Computed values

Task: estimate the r2SCAN on HSE06 geometries result for Re on Ga's site in InGaZnO4 (P2/m) (Ga and Zn ordered in rows, charge +3, spin 1/2, about Cs symmetry, nucleus: In with 6 O at 2.14 to 2.38 Å, 3.74 Å from the atom with the most spin).
Answer: e²Qq/h of ¹¹⁵In 226 MHz and site spin magnetisation (Voronoi-cell integration) 0.006 electrons

Task: estimate the HSE06 result for a vacancy of In in bixbyite In2O3 (Ia-3) (charge -2, spin 1/2, on the In site with 6 O at a mean 2.19 Å, about C1 symmetry, nucleus: In with 6 O at 2.11 to 2.24 Å, 2.23 Å from the atom with the most spin) (remark: this charge is never the stable one).
Answer: e²Qq/h of ¹¹⁵In 162 MHz, asymmetry parameter η 0.50, site spin magnetisation (Voronoi-cell integration) -0.006 electrons, s-orbital spin population in the atom's PAW sphere -0.006 electrons, p contribution to the site's PAW-sphere spin magnetisation -0.005 electrons and atomic d spin population ρd (PAW sphere) 0.002 electrons